Calculated properties

zinc-blende GaP (F-43m), S on P's site next to S on P's site, charge +1, spin 1/2, about C2v symmetry, nucleus: P with 4 Ga at 2.36 Å, 5.97 Å from the atom with the most spin, mean of 4 alike
functional: r²SCAN on HSE06 geometries
remark: this charge is never the stable one
Voronoi spin population of the atom: 0.009 electrons

diamond (carbon), Zn on a lattice site (ZnC), net charge +1, spin state S = 3/2, defect symmetry ~Td
functional: r²SCAN on HSE06 geometries
spin population summed over all C atoms: 2.67 electrons
spin population summed over all Zn atoms: 0.32 electrons

reaction H2* + Cl* → HCl* + H* on Si-terminated C54-TiSi2(111) precovered with 10.3 Cl per nm², supercell area of 1.36 nm²
functional: optB88-vdW//rev-vdW-DF2
remark: not checked against measurements; the surface itself rearranges; the layer rearranges into a lower form than its reference; an adsorbed state may be short-lived; the layer has a lower arrangement that the search missed; may include a further rebuilding of the surface
reaction energy relative to isolated adsorbed species, without coadsorbate interactions: 0.28 eV

Pca2_1 ZrO2 (001) slab in vacuum (6 cation layers), Ps ∥ c, 1×2, 2 OH⁻ added on the face the polarization points toward and 2 H⁺ on the opposite face, 1 La for Zr with 1 F for O per 53 Å² cell, dopants in the middle of the film
functional: r²SCAN+rVV10
remark: not checked against measurements
dopant-induced mean bond-vector change of cation layer 1 (layers counted from the polarization's positive face): 0.01 Å
dopant-induced mean bond-vector change of cation layer 2 (layers counted from the polarization's positive face): 0.02 Å
dopant-induced mean bond-vector change of cation layer 3 (layers counted from the polarization's positive face): 0.06 Å
dopant-induced mean bond-vector change of cation layer 4 (layers counted from the polarization's positive face): 0.26 Å
dopant-induced mean bond-vector change of cation layer 5 (layers counted from the polarization's positive face): 0.53 Å
dopant-induced mean bond-vector change of cation layer 6 (layers counted from the polarization's positive face): 0.58 Å

HfO2/SiO2 dielectric stack on the (001) surface of Si0.75Ge0.25 constrained in plane to the Si lattice constant, Si atom (bonded to 2 Si at 2.33 to 2.34 Å, 1 Al at 2.37 Å and 1 Ge at 2.44 Å; bonded to the added Al; 1.7 Å into the Si0.75Ge0.25 from the Si0.75Ge0.25/SiO2 interface at the channel's upper face) at a Si dangling bond (backed by one Ge, one O and one Si) with Al in place of the Si (charge 0; 0.7 Å into the Si0.75Ge0.25 from the Si0.75Ge0.25/SiO2 interface at the channel's upper face) in a stack
functional: PBEsol ΔSCF on HSE06 geometries
remark: atoms' shifts narrowly missed their lab check; one small model of the interface; the alloy is an ordered stand-in; the frozen core made Si's shifts 12% too large in test molecules
ΔE_B(Si 2p) relative to the same atom in the defect-free system: -0.25 eV
initial-state contribution to the Si 2p core-level shift relative to the same atom without the defect: -0.19 eV
final-state contribution to the Si 2p core-level shift relative to the same atom without the defect: -0.06 eV

CHOH adsorbed on the Mo(321) surface precovered with 10.8 × 10^14 F atoms/cm², supercell area of 1.11 nm²
functional: rev-vdW-DF2
remark: this method missed its lab check on clean surfaces
formation energy relative to CH4(g), H2O(g) and H2(g): 1.91 eV
ΔE_ads relative to the clean surface (positive = weaker adsorption): 1.00 eV

rutile SnO2 (P42/mnm), Zn on Sn's site next to a vacancy of O, charge +1, spin 1/2, about Cs symmetry, nucleus: Sn with 6 O at 2.01 to 2.08 Å, 4.72 Å from the atom with the most spin
functional: r²SCAN on HSE06 geometries
Voronoi spin population of the atom: -0.001 electrons

bilayer of a-Al2O3 on top of a-In3GaZn2O8, In vacancy with added H (charge -2; 2.3 Å into the amorphous In3GaZn2O8 from the interface; nearest its centre are H at 0.8 Å, O at 1.0 Å and Zn at 1.5 Å) in a stack
functional: PBEsol on HSE06 geometries
remark: atoms' shifts narrowly missed their lab check; one small model of the interface; includes a wider rearrangement of the stack; atoms move off their sites
defect-induced O 1s BE shift in the initial-state approximation (one atom, 3.4 Å from the defect center): 0.01 eV
defect-induced In 3d BE shift in the initial-state approximation (one atom, 3.7 Å from the defect center): -0.39 eV
defect-induced O 1s BE shift in the initial-state approximation (one atom, 3.8 Å from the defect center): -0.37 eV
defect-induced In 3d BE shift in the initial-state approximation (one atom, 3.9 Å from the defect center): -0.32 eV
defect-induced ΔE_B(O 1s) (initial state, one atom 4.0 Å from the defect center, lower of 2 distinct values there): -0.40 eV
defect-induced O 1s core-level binding energy shift (initial-state approximation, single atom at 4.0 Å from the defect centre, higher-valued of 2 groups there): 0.01 eV

pentatitanium trisilicide (Ti5Si3) (P63/mcm), random vacancies on the Ti sublattice, 10% Ti-site defects, equivalent to 6.2 in every 100 lattice sites, spins initialized ferromagnetically
functional: DFT-PBEsol
remark: relaxed without spin
D_calc: 4.19 g/cm3
volume change relative to the perfect crystal with the same number of lattice sites (uncertainty at least 0.5 percentage points): -1.4 %

adsorbed carbon atoms on the Al/Cu-terminated η2-CuAl(001) surface, indexed with b < c < a, supercell area of 1.23 nm²
functional: rev-vdW-DF2
work function at a coverage of 0.8 per nm²: 4.25 eV
mean Bader charge per adsorbate at 0.8 per nm²: -2.18 e

interstitial Li near the interface of amorphous Al2O3 on amorphous InGa3Zn2O8, 0.6 Å into the amorphous Al2O3 from interface 2, bonded to 1 Al + 5 O at charge +1, Fermi level at the VBM of amorphous InGa3Zn2O8, against bcc Li
functional: DFT-HSE06
remark: one site in one model; a hybrid's energy for a metal is a doubtful reference; not checked against measurements
defect formation energy in charge state +1: -4.11 eV

originally adsorbate-free β-Si3N4(10-10) following uptake of 1.5 H atoms nm⁻², 1.32 nm² supercell
functional: RPBE//r²SCAN+rVV10
ΔE_vac vs. the unmodified surface (referenced to the potential deep in the slab): -0.31 eV

non-crystalline In–Ga–Zn oxide with [In]:[Ga]:[Zn] = 1:2:1, O atom (bonded to 3 Ga; 3.87 Å from the defect) at an O vacancy (charge 0; the missing O was bonded to 1 In, 1 Ga and 1 Zn; nearest metals Ga at 1.7 Å, In at 1.8 Å, Zn at 1.9 Å, Ga at 3.7 Å and In at 4.0 Å)
functional: HSE06 on r²SCAN geometries
remark: such values missed their lab check; a learned potential made the glass
oxygen-17 quadrupolar coupling C_Q: 5.03 MHz

gas-phase protolysis ScCp2Cl + HI → ScCp2I + HCl
functional: ωB97X-D3(BJ)
Sc-I distance (new bond, first product): 2.72 Å
first-product Mayer bond order for the newly created Sc–I bond: 0.99
Hirshfeld charge of Sc in the first product: 0.40 e
length of the new hydrogen–chlorine bond in the second reaction product: 1.28 Å
MBO of the newly formed H–Cl bond in product 2: 0.99

amorphous Ga-Zn mixed oxide with a molar Ga-to-Zn ratio of 5:1, Ga atom (bonded to 4 O at 1.83 to 1.89 Å), non-defective cell, melt-quench realization 4
functional: LAK on r²SCAN geometries
remark: such values missed their lab check; a learned potential made the glass
⁷¹Ga quadrupole coupling C_Q (eQV_zz/h): 18.2 MHz

zinc blende AlN co-doped with 16.7% Be and 16.7% Zr on the cation sites, 0 GPa, Al32Be8Zr8N48 quasirandom supercell, single configuration
functional: DFT-r2SCAN
remark: not checked against measurements; sensitive to the k-mesh or electronic state
ΔE relative to wurtzite: 61.5 meV per formula unit